{"formula": "HfSiO4 (hafnium orthosilicate)", "sg": "No. 216", "case": "(110)-oriented surface, slab thickness = 8.8 Å", "xc": "LDA", "remark": "doubtful: it includes the strain energy of another functional's geometry", "surface energy per unit area [J m-2]": 1.67}
{"formula": "(110) CuY surface", "sg": "No. 221", "case": "slab thickness = 12.1 Å", "xc": "LDA", "remark": "doubtful: it includes the strain energy of another functional's geometry", "surface energy per unit area [J m-2]": 1.28}
{"formula": "TiSi", "sg": "Cmmm", "case": "(100) surface, 10.9 Å film", "xc": "PET-OMAD-S (machine-learned potential)", "surface energy per unit area [J m-2]": 1.66}
{"formula": "SnS2 (tin(IV) sulfide)", "sg": "No. 122", "case": "(110)-oriented surface, slab thickness = 7.8 Å", "xc": "PET-MAD-S 1.6 (machine-learned potential)", "surface energy per unit area [J m-2]": 0.61}